{"compound": "PbCd2Hg2Se5", "space_group": "I-4m2", "method": "r2SCAN", "ρ [g/cc]": 6.551, "mean nearest-neighbour distance [angstrom]": 2.697, "a [angstrom]": 4.421, "length of lattice vector c [angstrom]": 31.85, "average nearest-neighbor distance at the 4-coordinate Pb site [angstrom]": 2.944}
{"compound": "ZrNb2ReS8", "space_group": "P3m1", "method": "r2SCAN+D3(BJ)", "ρ [g/cc]": 5.027, "mean nearest-neighbour distance [angstrom]": 2.475, "a [angstrom]": 3.368, "length of lattice vector c [angstrom]": 24.20, "average nearest-neighbor distance at the 6-coordinate Re site [angstrom]": 2.410}
{"compound": "Pd4NiAu", "space_group": "P4/mmm", "method": "PBEsol", "ρ [g/cc]": 13.17, "mean nearest-neighbour distance [angstrom]": 2.657, "a [angstrom]": 2.756, "length of lattice vector c [angstrom]": 11.31, "average nearest-neighbor distance at the 12-coordinate Pd site [angstrom]": 2.735}
{"compound": "LaLu2In3", "space_group": "P4/mmm", "method": "PBEsol", "ρ [g/cc]": 8.971, "mean nearest-neighbour distance [angstrom]": 3.183, "a [angstrom]": 3.684, "length of lattice vector c [angstrom]": 11.37, "average nearest-neighbor distance at the 8-coordinate Lu site [angstrom]": 3.146}
{"compound": "KGeNO", "space_group": "Pmmn", "method": "r2SCAN", "ρ [g/cc]": 4.742, "mean nearest-neighbour distance [angstrom]": 2.065, "a [angstrom]": 2.910, "b-axis lattice constant [angstrom]": 4.633, "length of lattice vector c [angstrom]": 7.362, "average nearest-neighbor distance at the 6-coordinate K site [angstrom]": 2.681}
{"compound": "NaIO3", "space_group": "R3c", "method": "r2SCAN", "ρ [g/cc]": 4.214, "mean nearest-neighbour distance [angstrom]": 1.940, "a [angstrom]": 5.700, "length of lattice vector c [angstrom]": 16.63, "average nearest-neighbor distance at the 6-coordinate Na site [angstrom]": 2.496, "lab value": "NaIO3 (Pnma): density 4.28 g/cm³"}
{"compound": "GeAs2STe3", "space_group": "R3m", "method": "r2SCAN+rVV10", "ρ [g/cc]": 5.783, "mean nearest-neighbour distance [angstrom]": 2.761, "a [angstrom]": 3.968, "length of lattice vector c [angstrom]": 40.26, "average nearest-neighbor distance at the 6-coordinate As site [angstrom]": 2.775}
{"compound": "GeSc2S4", "space_group": "R3m", "method": "r2SCAN+rVV10", "ρ [g/cc]": 3.160, "mean nearest-neighbour distance [angstrom]": 2.496, "a [angstrom]": 3.662, "length of lattice vector c [angstrom]": 39.47, "mean first-shell distance ⟨R⟩ for the S site [angstrom]": 2.563}
{"compound": "ordered ZnSe0.5Te0.5", "space_group": "R3m", "method": "r2SCAN", "ρ [g/cc]": 5.470, "mean nearest-neighbour distance [angstrom]": 2.504, "a [angstrom]": 4.169, "length of lattice vector c [angstrom]": 20.41, "closest interatomic contact involving zinc [angstrom]": 2.450}
{"compound": "Cd3Ag3Al2", "space_group": "P-62m", "method": "r2SCAN", "ρ [g/cc]": 7.606, "mean nearest-neighbour distance [angstrom]": 2.743, "a [angstrom]": 7.894, "average nearest-neighbor distance at the 12-coordinate Cd site [angstrom]": 3.006}
{"compound": "ZnInGaS3Te", "space_group": "P1", "method": "r2SCAN", "ρ [g/cc]": 4.441, "mean nearest-neighbour distance [angstrom]": 2.373, "a [angstrom]": 5.709, "b-axis lattice constant [angstrom]": 5.719, "length of lattice vector c [angstrom]": 6.585, "mean separation ⟨d⟩ between sulfur and its 3 closest neighbors [angstrom]": 2.384}
{"compound": "Ti4Co2Al5Ga", "space_group": "I4/mmm", "method": "r2SCAN", "ρ [g/cc]": 4.943, "mean nearest-neighbour distance [angstrom]": 2.634, "a [angstrom]": 4.003, "length of lattice vector c [angstrom]": 21.56, "mean separation ⟨d⟩ between aluminum and its 4 closest neighbors [angstrom]": 2.519, "mean separation ⟨d⟩ between gallium and its 4 closest neighbors [angstrom]": 2.825}